Computed values

Q: What does r2SCAN molecular dynamics give for the recoil ejection of Zn from the surface of non-crystalline InGaZnO₄ with OH, in reconstructed form (kick along the outward normal to the Zn atom, which has 4 Zn-O bonds to the surface and lies 1.66 Å below the highest atom, 1.16 nm² cell at 0 K, one trajectory after a recoil of 14.99 eV, the departing fragment being the kicked atoms with any ligands that hung on them, less any that have broken away) (remark: a learned potential made the glass)?
A: The F_restore on the departing fragment, t = 70.69 fs is 3.49 eV/Å, the F_restore on the departing fragment, t = 90.19 fs is -1.29 eV/Å, the F_restore on the departing fragment, t = 111.19 fs is 3.83 eV/Å and the F_restore on the departing fragment, t = 154.89 fs is -0.42 eV/Å.

Q: What does r2SCAN molecular dynamics give for the recoil ejection of HfF from the surface of rearranged form of bare monoclinic HfO2(001), then modified (O replaced by 2 F: 0.9 per nm²) (kick along the outward normal to the group HfF as a whole with ligands that it shared with its neighbours, which has 5 Hf-O and 1 F-Hf bonds to the surface and whose Hf lies 1.20 Å below the highest atom, 1.06 nm² cell at 0 K, one trajectory after a recoil of 18.98 eV, the departing fragment being the kicked atoms with any ligands that hung on them, less any that have broken away)?
A: The F_restore on the departing fragment, t = 120.42 fs is 2.22 eV/Å, the F_restore on the departing fragment, t = 151.15 fs is 1.95 eV/Å, the F_restore on the departing fragment, t = 185.5 fs is 2.29 eV/Å, the F_restore on the departing fragment, t = 226.62 fs is -1.44 eV/Å and the F_restore on the departing fragment, t = 271.46 fs is -1.03 eV/Å.

Q: What does r2SCAN molecular dynamics give for the recoil ejection of MoH from the surface of initially bare Mo(110), then modified (added H: 21.5 per nm²) (kick along the outward normal to the group MoH as a whole with ligands that it shared with its neighbours, which has 10 Mo-Mo, 3 Mo-H and 1 H-Mo bonds to the surface and whose Mo lies 1.17 Å below the highest atom, 0.84 nm² cell at 0 K, one trajectory after a recoil of 10.29 eV, the departing fragment being the kicked atoms with any ligands that hung on them, less any that have broken away)?
A: The F_restore on the departing fragment, t = 13.2 fs is 3.25 eV/Å, the F_restore on the departing fragment, t = 23.99 fs is 1.36 eV/Å, the F_restore on the departing fragment, t = 36.86 fs is 2.46 eV/Å, the F_restore on the departing fragment, t = 52.11 fs is 2.32 eV/Å, the F_restore on the departing fragment, t = 67.51 fs is 3.17 eV/Å and the F_restore on the departing fragment, t = 87.31 fs is 3.50 eV/Å.

Q: What does r2SCAN molecular dynamics give for the recoil ejection of ZrBr2 from the surface of originally bare monoclinic ZrO₂(1̄11) on which O has been replaced by 2 Br at 5.3 per nm² (kick along the outward normal to the group ZrBr2 as a whole, which has 2 Zr-O and 2 Zr-Br bonds to the surface and whose Zr lies 1.93 Å below the highest atom, 1.33 nm² cell at 0 K, one trajectory after a recoil of 12.04 eV, the departing fragment being the kicked atoms with any ligands that hung on them, less any that have broken away) (remark: may be off, as the trajectory didn't conserve energy well)?
A: The F_restore on the departing fragment, t = 16.96 fs is 3.58 eV/Å, the F_restore on the departing fragment, t = 34.95 fs is 3.94 eV/Å, the F_restore on the departing fragment, t = 55.49 fs is 2.55 eV/Å, the F_restore on the departing fragment, t = 79.11 fs is 3.47 eV/Å, the F_restore on the departing fragment, t = 103.11 fs is 5.00 eV/Å and the F_restore on the departing fragment, t = 132.22 fs is 3.48 eV/Å.

Q: What does r2SCAN molecular dynamics give for the recoil ejection of AlBr2 from the surface of initially clean Al(111) with 7.3 Br atoms added per nm² (kick along the outward normal to the group AlBr2 as a whole, which has 2 Al-Br bonds to the surface and whose Al lies 1.27 Å below the highest atom, 0.83 nm² cell at 0 K, one trajectory after a recoil of 3.434 eV, the departing fragment being the kicked atoms with any ligands that hung on them, less any that have broken away)?
A: The F_restore on the departing fragment, t = 31.23 fs is 2.12 eV/Å, the F_restore on the departing fragment, t = 62.4 fs is 2.52 eV/Å and the F_restore on the departing fragment, t = 113.05 fs is 2.09 eV/Å.